Formula	Case	Theory	Remark	Result
bare Cu(111)	reaction Ru(EtCp)2 → C14H17Ru* + H* (by C-H scission; Ru(EtCp)2 = bis(ethylcyclopentadienyl)ruthenium) at a full inhibitor layer of p-toluidine (bound by toluidine → C7H8N* + ½ H2; 4.0 per nm²), 1.48 nm² cell, gas at 10 Pa	transition-state theory on rev-vdW-DF2//r2SCAN+rVV10	not checked against measurements; assumes that the H is carried off; with estimated vibrations	log10 of the net rate per site in s⁻¹ at 150 °C, for this reaction in the absence of competing ones -24.4; log10 of the net rate per site in s⁻¹ at 250 °C, for this reaction in the absence of competing ones -19.9; log10 of the net rate per site in s⁻¹ at 350 °C, for this reaction in the absence of competing ones -16.7
amorphous Al₂O₃ with 7.2 OH/nm²	reaction O-H* + MoCl5 → O-MoCl4* + HCl at a full inhibitor layer of acetylacetone (enol) (bound by Hacac + OH* → C5H7O2* + H2O; 3.6 per nm²), less one molecule per cell,, 1.11 nm² cell, gas at 10 Pa	transition-state theory on optB88-vdW//r2SCAN+rVV10	not checked against measurements; a product has no bond to the surface, and might desorb; a surface atom is drawn up, over an unknown barrier; from a constrained structure, not a true saddle; one patch of a glass that a learned potential made; the slab has a lower form; the top may be a constrained point on the way into the layer; with estimated vibrations	log10 of the net rate per site in s⁻¹ at 250 °C, for this reaction in the absence of competing ones 3.4; log10 of the net rate per site in s⁻¹ at 400 °C, for this reaction in the absence of competing ones 2.5; log10 of the net rate per site in s⁻¹ at 550 °C, for this reaction in the absence of competing ones 2.0
clean (110) surface of tungsten	reaction [C4H9S]* + HfCpCl3 → Cl* + [C4H9S]Hf(C5H5)Cl2 (HfCpCl3 = trichloro(cyclopentadienyl)hafnium) at a full inhibitor layer of butanethiol (bound by BuSH → C4H9S* + ½ H2; 6.1 per nm²), 1.48 nm² cell, gas at 10 Pa	transition-state theory on r2SCAN+rVV10	not checked against measurements; an inhibitor lifts off the surface, over an unknown barrier; from a constrained structure, not a true saddle; includes a rearrangement of the surface; the final products' energy is unknown; the top may be a constrained point on the way into the layer; with estimated vibrations	log10 of the net rate per site in s⁻¹ at 150 °C, for this reaction in the absence of competing ones -34.6; log10 of the net rate per site in s⁻¹ at 250 °C, for this reaction in the absence of competing ones -28.3; log10 of the net rate per site in s⁻¹ at 350 °C, for this reaction in the absence of competing ones -24.0
aminated monoclinic HfO2(001), with 3.8 bridging NH2 and 3.8 bridging OH per nm²	reaction O-H* + MoF6 → O-MoF5* + HF, 1.06 nm² cell, gas at 10 Pa	transition-state theory on r2SCAN+rVV10	this method missed its lab check on sticking probabilities; a lower path may exist; includes a surface proton's move; the slab has a lower form	log10 of the net rate per site in s⁻¹ at 150 °C, for this reaction in the absence of competing ones 1.7; log10 of the net rate per site in s⁻¹ at 250 °C, for this reaction in the absence of competing ones 3.9; log10 of the net rate per site in s⁻¹ at 350 °C, for this reaction in the absence of competing ones 3.7; log10 of the net rate per site in s⁻¹ at 450 °C, for this reaction in the absence of competing ones 3.3
clean (0001) surface of ruthenium	reaction Co(iPr-amd)2 → Co(iPr-amd)* + iPr-amd* (Co(iPr-amd)2 = bis(N,N'-diisopropylacetamidinato)cobalt), 1.57 nm² cell, gas at 10 Pa	transition-state theory on r2SCAN+rVV10	this method missed its lab check on sticking probabilities; a higher saddle may lie on the way; crowded by its periodic images; the adsorbed molecule has a nearly broken bond; the product can fall back, so it assumes a further step that takes 1 s; with estimated vibrations	log10 of the net rate per site in s⁻¹ at 150 °C, for this reaction in the absence of competing ones -1.4; log10 of the net rate per site in s⁻¹ at 250 °C, for this reaction in the absence of competing ones -1.2; log10 of the net rate per site in s⁻¹ at 350 °C, for this reaction in the absence of competing ones -1.1; log10 of the net rate per site in s⁻¹ at 450 °C, for this reaction in the absence of competing ones -1.0
methylated amorphous SiO2 (a model of SiOCH), with 2.8 Si-CH3 and 1.4 OH per nm²	reaction O-H* + Ir(MeCp)(chd) → O-Ir(chd)* + MeCpH (Ir(MeCp)(chd) = (1,3-cyclohexadiene)(methylcyclopentadienyl)iridium), 1.45 nm² cell, gas at 10 Pa	transition-state theory on r2SCAN+rVV10	this method missed its lab check on sticking probabilities; one patch of a glass that a learned potential made; the slab may have a lower form	log10 of the net rate per site in s⁻¹ at 150 °C, for this reaction in the absence of competing ones -12.3; log10 of the net rate per site in s⁻¹ at 250 °C, for this reaction in the absence of competing ones -9.2; log10 of the net rate per site in s⁻¹ at 350 °C, for this reaction in the absence of competing ones -7.4; log10 of the net rate per site in s⁻¹ at 450 °C, for this reaction in the absence of competing ones -6.3
bare TiN(100)	reaction [C8H17O3P]H* + MoCl5 → [C8H17O3P]MoCl4* + HCl at a full inhibitor layer of octylphosphonic acid (bound by OctPO3H2 → PC8H18O3* + ½ H2; 5.0 per nm²), less one molecule per cell,, 1.78 nm² cell, gas at 10 Pa	transition-state theory on optB88-vdW//r2SCAN+rVV10	not checked against measurements; an unconfirmed saddle; each molecule is taken to wait as the bound ion; the adsorbed precursor is ionized, so this holds only at about one per cell; the separated products may be too high; with estimated vibrations	log10 of the net rate per site in s⁻¹ at 250 °C, for this reaction in the absence of competing ones -5.5; log10 of the net rate per site in s⁻¹ at 400 °C, for this reaction in the absence of competing ones -3.6; log10 of the net rate per site in s⁻¹ at 550 °C, for this reaction in the absence of competing ones -3.3
β-Si3N4(0001) with 6.0 OH and 6.0 NH per nm², carrying the product of O-H* + Mo(PhEt)2 → O-Mo(PhEt)(PhEt·H)*	reaction Mo(PhEt)(PhEt·H)* + H2 → MoH(PhEt)(PhEt·H)* + H* (with that H on an atom that held the fragment), 1.50 nm² cell, gas at 10 Pa	transition-state theory on HSE06-D3(BJ)//r2SCAN+rVV10	not checked against measurements; a by-product's leaving isn't counted; a lower path may exist; a product has no bond to the surface, and might desorb; other bonds change too; the product can fall back, so it assumes a further step that takes 1 s; the reference surface relaxed to a lower form; the slab has a lower form; the surface rearranged as it relaxed	log10 of the net rate per site in s⁻¹ at 150 °C, for this reaction in the absence of competing ones -8.2; log10 of the net rate per site in s⁻¹ at 250 °C, for this reaction in the absence of competing ones -6.1; log10 of the net rate per site in s⁻¹ at 350 °C, for this reaction in the absence of competing ones -6.0; log10 of the net rate per site in s⁻¹ at 450 °C, for this reaction in the absence of competing ones -6.6